| formula | space group | system | functional | remark | result |
|---|---|---|---|---|---|
| SrLaNiRuO6 | Pc, No. 7 | calculated at 300 K | r²SCAN+U | - | cubic-to-harmonic force ratio in percent at classical thermal displacements 16; four-phonon percentage of the total scattering rate of heat-carrying phonons 6; coherence contribution to lattice thermal conductivity in percent 10 |
| trigonal SbI3 | - | - | r²SCAN+rVV10 | - | highest lattice vibrational frequency 180 1/cm; highest LO phonon frequency at Γ 180 1/cm; first moment of the normalized phonon density of states 77 1/cm; first-moment Debye temperature 149 K; maximum phonon gap 0 1/cm; energy of zero-point lattice vibrations 14.4 meV per atom |
| DyIr2Si2 | I4/mmm, No. 139 | - | r2SCAN | - | electron–phonon coupling constant λ 0.35; percentage of the electron-phonon coupling constant λ from the three lowest branches 30 %; critical temperature for superconductivity with the 4f electrons treated as nonmagnetic 0.11 K; anisotropic superconducting Tc neglecting 4f magnetic moments 0.15 K; McMillan superconducting critical temperature in the absence of 4f moments 0.12 K; Allen–Dynes Tc neglecting 4f magnetic moments 0.13 K |
| PrBO3 | Pnma, No. 62 | - | r2SCAN | - | ε(0) 13.0 |
| V3Zn2N | P4132, No. 213 | - | r²SCAN + SOC | The undoped crystal's own electrons and holes change the coefficient by 10 μV/K or more up to 10²¹ per cm³ at 300 K, up to 10²¹ at 600 K and up to 10²¹ at 900 K, and the second set's often at heavier doping and lower temperature too. Those values, of which some even have their sign reversed, hang on the overlap, and on giving electrons and holes the same relaxation time. r2SCAN can close a real gap. HSE06 gives these bands no gap | Seebeck coefficient α at room temperature without doping -37 μV K⁻¹; Seebeck coefficient α at 600 K without doping -20 μV K⁻¹; Seebeck coefficient α at 900 K without doping 1 μV K⁻¹ |
| CuBSeS | Cc, No. 9 | hole transport | PBEsol on HSE06 bands + SOC | Along at least one direction, the mobility isn't converged; The power factor isn't converged with the carriers' mesh of wavevectors | 300 K effective density of states of the band 1.2 ×10¹⁹ per cm³; S (model, 1e18 cm⁻³, 300 K) 380 μV K⁻¹; calculated maximum power factor S²σ at room temperature 34 μW/(cm K²); ion-clamped dielectric constant 7.90; static relative permittivity 9.0; high-energy cut-off of the phonon spectrum 81 meV |
| Bi2MnSe4 | C2/m, No. 12 | - | r²SCAN+rVV10 and HSE06 | - | ion-clamped dielectric constant 12.3; refractive index 3.50; birefringence Δn 0.384; sub-gap reflectivity R 0.309; electronic contribution to the polarizability 34.8 Å³ per formula unit; highest polar LO phonon frequency 228 1/cm |
| ZnAlON | Pca21, No. 29 | - | r2SCAN | - | formation energy -1.69 eV atom⁻¹ |
| Na2Pd3O4 | Immm, No. 71 | - | r2SCAN | - | average second-order on-site IFC of Na atoms 62 N/m; average second-order on-site IFC of Pd atoms 328 N/m; average second-order on-site IFC of O atoms 207 N/m |
| TaO(AsO4) | P4/n, No. 85 | hole transport | r²SCAN + SOC | - | Seebeck coefficient at room temperature and a carrier concentration of 1e+18 cm⁻³ 784 μV K⁻¹; Seebeck coefficient at room temperature and a carrier concentration of 1e+19 cm⁻³ 586 μV K⁻¹; Seebeck coefficient at room temperature and a carrier concentration of 1e+20 cm⁻³ 388 μV K⁻¹; Seebeck coefficient at room temperature and a carrier concentration of 1e+21 cm⁻³ 192 μV K⁻¹ |
| MgCdTe2 | Pmc21 | - | r²SCAN+rVV10 and r²SCAN | - | average LO phonon energy 25 meV |
| BaCr(AsO4)2 | C2/m, No. 12 | - | r²SCAN+U | - | vibrational Helmholtz energy A_vib at 50 K 73 meV per atom; vibrational Helmholtz energy A_vib at 100 K 71 meV per atom; vibrational Helmholtz energy A_vib at 200 K 61 meV per atom; vibrational Helmholtz energy A_vib at 298 K 44 meV per atom; vibrational Helmholtz energy A_vib at 600 K -44 meV per atom; vibrational Helmholtz energy A_vib at 1000 K -214 meV per atom |
| langasite-type La3Ga5HfO14 | - | hole transport | HSE06 + SOC | - | Seebeck coefficient at 900 K and a carrier concentration of 1e+18 cm⁻³ 829 μV K⁻¹; Seebeck coefficient at 900 K and a carrier concentration of 1e+19 cm⁻³ 631 μV K⁻¹; Seebeck coefficient at 900 K and a carrier concentration of 1e+20 cm⁻³ 432 μV K⁻¹; Seebeck coefficient at 900 K and a carrier concentration of 1e+21 cm⁻³ 233 μV K⁻¹ |
| Ba2PtSe | R-3m, No. 166 | - | r²SCAN+rVV10 | - | average phonon frequency of the Ba atoms 83 1/cm; average phonon frequency of the Pt atoms 56 1/cm; average phonon frequency of the Se atoms 111 1/cm |
| Cu2CdGeSe3S | Cm, No. 8 | - | r2SCAN | without LO-TO splitting | highest Γ-point phonon frequency 337 1/cm |
| TaNiS5 | Cmcm, No. 63 | calculated at 300 K | r²SCAN+rVV10 | - | median group velocity of heat-carrying phonons along the direction of highest thermal conductivity 2.5 km s⁻¹; median τph (heat carriers, highest-κ direction) 11 ps |